Relaxed structures from a DFT study of a free-standing 0.88 nm thick (100) film of TaN (Fm-3m); 4 atomic layers

They can include metastable forms, forms that only their symmetry keeps from distorting, and reference structures, such as a clean host or a free molecule. Many lattices were held, and may come from another functional.

A film (4 N and 4 Ta atoms), relaxed in PBEsol:
8
Lattice="3.111 0 0 0 3.111 0 0 0 21.6" pbc="T T F"
N 0 0 7.31
Ta 1.556 1.556 7.656
Ta 0 0 9.592
N 1.556 1.556 9.767
N 0 0 11.833
Ta 1.556 1.556 12.008
Ta 0 0 13.944
N 1.556 1.556 14.29

A film (4 N and 4 Ta atoms), relaxed in r2SCAN:
8
Lattice="3.111 0 0 0 3.111 0 0 0 21.6" pbc="T T F"
N 0 0 7.235
Ta 1.556 1.556 7.63
Ta 0 0 9.533
N 1.556 1.556 9.783
N 0 0 11.817
Ta 1.556 1.556 12.067
Ta 0 0 13.97
N 1.556 1.556 14.365
